{"compound": "BaLaMg2", "space_group": "P4/mmm", "method": "MACE-MPA-0 (machine-learned potential)", "formation energy [eV/atom]": 0.0}
{"compound": "In5AsSb4", "space_group": "I-4", "method": "r2SCAN+rVV10", "formation energy [eV/atom]": -0.2}
{"compound": "La2AgSi3", "space_group": "P-6m2", "method": "MS1", "formation energy [eV/atom]": -0.5}
{"compound": "InGaNBi", "space_group": "Pmn21", "method": "optPBE-vdW", "formation energy [eV/atom]": 0.2}
{"compound": "Mg4SSe3", "space_group": "Cm", "method": "PBEsol", "formation energy [eV/atom]": -1.3}
{"compound": "PtNi2Cu3", "space_group": "P-6m2", "method": "LDA", "formation energy [eV/atom]": 0.0}
{"compound": "Ti2TaSn", "space_group": "Fm-3m", "method": "RPA@r2SCAN", "formation energy [eV/atom]": -0.2}
{"compound": "Ag2HgGeSe2Te2", "space_group": "Fmm2", "method": "PBEsol+D3(BJ)", "remark": "doubtful: it includes the strain energy of another functional's geometry", "formation energy [eV/atom]": 0.0}
{"compound": "LaPtAs", "space_group": "I41md", "method": "HSE06", "formation energy [eV/atom]": -1.5}
{"compound": "CdScGaSe2Te2", "space_group": "C2", "method": "OFR2", "formation energy [eV/atom]": -0.8}
{"compound": "Cd2PtAg", "space_group": "Pmmm", "method": "r2SCAN", "formation energy [eV/atom]": -0.2}
{"compound": "ZnSiPAs", "space_group": "I212121", "method": "LDA", "formation energy [eV/atom]": -0.2}